1. CoNa₃O₄ in P1̄: r²SCAN D_calc 3.68 g/cm3, ΔE vs. competing phases 37 meV per atom, cohesive energy of the solid 3.79 eV/atom
2. TiZrAs in I4/mmm: r²SCAN D_calc 6.69 g/cm3, ΔE vs. competing phases -85 meV per atom, cohesive energy of the solid 5.51 eV/atom, DOS at the Fermi level 0.46 per eV per atom
3. ordered BaAs₀.₅P₂.₅ in P1: r2SCAN+rVV10 D_calc 4.23 g/cm3, ΔE vs. competing phases 36 meV per atom, cohesive energy of the solid 3.96 eV/atom
4. potassium metaaluminate (KAlO₂) in I4̄2d: r²SCAN D_calc 2.84 g/cm3, ΔE vs. competing phases -146 meV per atom, cohesive energy of the solid 5.34 eV/atom
5. Sn₅Cs₂S₁₁ in P1: r²SCAN D_calc 3.69 g/cm3, ΔE vs. competing phases 40 meV per atom, cohesive energy of the solid 3.46 eV/atom
6. FeCu₃Sr₂Ba₂O₈ in P4̄m2: r²SCAN D_calc 5.83 g/cm3, ΔE vs. competing phases 33 meV per atom, cohesive energy of the solid 4.93 eV/atom
7. Be₃Co₈Ta₃ in Fm3̄m: r²SCAN D_calc 10.85 g/cm3, ΔE vs. competing phases 69 meV per atom, cohesive energy of the solid 5.36 eV/atom, DOS at the Fermi level 0.88 per eV per atom
8. Ca2AgBi in Fm-3m: r²SCAN D_calc 5.92 g/cm3, ΔE vs. competing phases 93 meV per atom, cohesive energy of the solid 3.01 eV/atom, DOS at the Fermi level 0.043 per eV per atom
9. CuAlSi2O6 in C2/c: r²SCAN D_calc 4.04 g/cm3, ΔE vs. competing phases 105 meV per atom, cohesive energy of the solid 6.01 eV/atom
10. iodine(V) oxide (I₂O₅) in P2₁/c: r2SCAN+rVV10 D_calc 5.30 g/cm3, ΔE vs. competing phases -59 meV per atom, cohesive energy of the solid 2.74 eV/atom [observed: density = 4.98 g/cm³ (298 K)]
11. GdFeN₆H₁₂ in P1̄: r2SCAN+rVV10 D_calc 3.39 g/cm3, cohesive energy of the solid 3.72 eV/atom
12. OsWB in Pnma: GGA-PBE D_calc 17.54 g/cm3, ΔE vs. competing phases 211 meV per atom, cohesive energy of the solid 7.72 eV/atom, DOS at the Fermi level 0.62 per eV per atom
13. RhLuLi in Pnma: GGA-PBE D_calc 8.63 g/cm3, ΔE vs. competing phases 87 meV per atom, cohesive energy of the solid 4.37 eV/atom, DOS at the Fermi level 0.31 per eV per atom
14. LaPaO4 in P4/mmm: r²SCAN D_calc 8.57 g/cm3, ΔE vs. competing phases 41 meV per atom, cohesive energy of the solid 7.56 eV/atom
15. ordered Sn₀.₅Ge₀.₅Te in R3m: rev-vdW-DF2 D_calc 6.18 g/cm3, ΔE vs. competing phases 11 meV per atom
16. ZnCuLaP₂ in P3m1: GGA-PBE D_calc 5.61 g/cm3, cohesive energy of the solid 3.97 eV/atom